Simulation summary

monoclinic Cd5S5SeZn in P2, Sb-on-S substitution (Sb_S) (site 2 of 3), 1 out of 10 / PBE+D3 (remark: doubtful: it includes the strain energy of another functional's geometry) / substitutional energy 2.3 eV